Calculated properties

We ran PET-OMAD-S (machine-learned potential) on trigonal MgBi2O6 (space group P-31m) and found that its bulk modulus K is 91 GPa.
When monoclinic sulfur mononitride (NS) (space group P2_1/c) (at 1.5 GPa) is calculated with HSE06+D3 (remark: doubtful: a label or description may not fit the structure that was computed), the min. optical phonon freq. at Γ (imag. as negative) is 84.95 cm-1.
We ran PBEsol+D3(BJ) on BaZnAsI (space group R-3m) (remark: without LO-TO splitting) and found that its highest-frequency Γ mode without LO–TO splitting is 212 cm-1.
When orthorhombic CdMg2S2Se (space group Imm2) is calculated with r²SCAN, the static dielectric constant κ is 7.3.
We ran r²SCAN on trigonal Ta2Nb3HfC6 (space group P3m1) and found that its ΔE_f is -0.79 eV atom⁻¹.
When monoclinic KTlPbI4 (space group Cm) is calculated with r²SCAN (remark: doubtful), the harmonic mean of the directional hole effective masses is 0.711 m0.
We ran r²SCAN on orthorhombic FrAg4Br5 (space group Immm) (remark: without LO-TO splitting) and found that its highest-frequency Γ mode without LO–TO splitting is 144 cm-1.
We ran GGA-PBEsol on orthorhombic cadmium metastannate (CdSnO3) (space group Cmcm) (remark: doubtful) and found that its static dielectric constant κ is 18.6.